Simulation summary

At the DFT-PBE level, Al1 As1 In4 P4 (Cm, no. 8) shows an electron effective mass m* of 0.06 m_e.
At the DFT (LDA) level, NaBiS2 (R-3m) (-1.6% biaxial strain in the (0001) plane) shows an electron effective mass m* of 0.22 m_e.
According to DFT (r2SCAN), a 2D sheet of Ge3 O9 Sb2 (uniaxial ΔL/L0 = +1.5% along the in-plane direction orthogonal to a shortest lattice vector) has an electron effective mass m* of 5.23 m_e.
According to DFT (r2SCAN), Al1 As1 Ga1 P1 (R3m, no. 160) (remark: doubtful) has an electron effective mass m* of 0.14 m_e.
At the DFT (LDA) level, ScGaO3 (scandium gallium oxide) (R32, no. 155) shows an electron effective mass m* of 0.43 m_e.
At the PBE+D3(BJ) level, In3GaP4 (indium gallium phosphide) (Pmm2, no. 25) shows an electron effective mass m* of 0.07 m_e.
According to DFT (r2SCAN), NaNbSe2 (sodium niobium selenide) (P63/mmc, no. 194) ((0001) plane strained biaxially by +1.2%) has an electron effective mass m* of 0.58 m_e.
In experiments on unstrained KTaO3 (perovskite, Pm-3m), the electron mass is 0.8 m_e (density-of-states, Seebeck coefficient). According to DFT (LDA), cubic KTaO3 ((001) plane strained biaxially by -3.6%) has an electron effective mass m* of 0.36 m_e.
At the DFT (r2SCAN) level, HfZrO4 (hafnium zirconium oxide) (R-3m, no. 166) (under 4.5 GPa) shows an electron effective mass m* of 0.93 m_e.
According to DFT (LDA), Ga2AlN3 (gallium aluminum nitride) (P3m1, no. 156) (sheared by +2.25% between the [1-100] and [0001] axes) has an electron effective mass m* of 0.20 m_e.
According to r2SCAN+D3(BJ), BeZnS2 (beryllium zinc sulfide) (P3m1, no. 156) has an electron effective mass m* of 0.63 m_e.
At the DFT (LDA) level, Mo1 Se2 Te2 W1 (P3m1, no. 156) ((0001) plane strained biaxially by +2.25%) (remark: doubtful) shows an electron effective mass m* of 0.53 m_e.
At the DFT (r2SCAN) level, Sc2O3 (scandium oxide) (Pna21, no. 33) (remark: doubtful) shows an electron effective mass m* of 7.29 m_e.
At the DFT (LDA) level, a 2D sheet of Ge1 S1 (biaxial strain ε∥ = -1.2%) shows an electron effective mass m* of 0.36 m_e.
According to DFT-PBE, NaLiTa2O6 (Cmmm) has an electron effective mass m* of 0.44 m_e.
At the DFT-PBE level, InGaAl2Sb4 (P-4m2) (+1% uniaxial strain along [110]) (remark: doubtful: the gap is so narrow that the bands may be inverted) shows an electron effective mass m* of 0.02 m_e.
According to DFT (LDA), Ge2 Pb1 Se4 Sn1 (Pm, no. 6) (+2.25% equibiaxial strain in (001), other strain components zero) (remark: doubtful) has an electron effective mass m* of 0.39 m_e.
At the DFT (r2SCAN) level, zinc-blende SiGe (F-43m, no. 216) (+2% [111] uniaxial strain) (remark: doubtful: the k-points may have missed a band edge, or a crossing of bands) shows an electron effective mass m* of 0.27 m_e.
At the GFN1-xTB (tight binding) level, Ge1 N4 Si2 (Pm, no. 6) ((100) plane strained biaxially by -1%) (remark: doubtful) shows an electron effective mass m* of 1.24 m_e.
According to DFT (r2SCAN), As5 In8 P3 (Pm, no. 6) (Pm atomic arrangement with 46% mixed pairs) has an electron effective mass m* of 0.03 m_e.
According to rVV10, a 2D sheet of Ge1 S2 Sb2 Te2 (biaxial strain ε∥ = -0.8%) (remark: doubtful) has an electron effective mass m* of 0.29 m_e.
At the DFT-PBE level, matlockite-type SrFCl (P4/nmm) (remark: doubtful) shows an electron effective mass m* of 0.58 m_e.
At the mBJ level, InAl3P4 (indium aluminum phosphide) (R3m, no. 160) (+1.5% equibiaxial strain in (10-10), other strain components zero) (remark: doubtful) shows an electron effective mass m* of 0.40 m_e.
At the DFT (r2SCAN) level, a sheet of Sb2STe2 (-1.2% biaxial strain in its plane) shows an electron effective mass m* of 0.18 m_e.
At the DFT-PBE level, Zn2SnGeO6 (C2/m) (+1% uniaxial strain along [001]) shows an electron effective mass m* of 0.22 m_e.
At the DFT-PBE level, Ba4GaTaO8 (barium gallium tantalum oxide) (C2/m, no. 12) (+2.4% [100] uniaxial strain) (remark: doubtful) shows an electron effective mass m* of 1.54 m_e.
At the r2SCAN+D3(BJ)-ATM level, As1 Ca1 Te3 (R-3, no. 148) shows an electron effective mass m* of 0.35 m_e.
According to DFT (r2SCAN), orthorhombic NaBF4 (sheared by +3.6% between the [010] and [001] axes) has an electron effective mass m* of 0.63 m_e.
According to rev-vdW-DF2, Se1 Te2 Zn3 (I-4m2, no. 119) has an electron effective mass m* of 0.08 m_e.
At the LDA+U level, Ca3VSe4 (calcium vanadium selenide) (Pm-3m, no. 221) shows an electron effective mass m* of 0.96 m_e.
According to DFT-PBEsol, Al1 B1 N1 P1 (P3m1, no. 156) has an electron effective mass m* of 0.42 m_e.
At the DFT-PBE level, SrPbTi2O6 (strontium lead titanium oxide) (Fm-3m, no. 225) (-0.75% [111] uniaxial strain) shows an electron effective mass m* of 0.64 m_e.